Q: What does r²SCAN+U give for Li3Co3(PO4)4 (P1)?
A: The cell volume per atom is 11.3 Å^3/atom.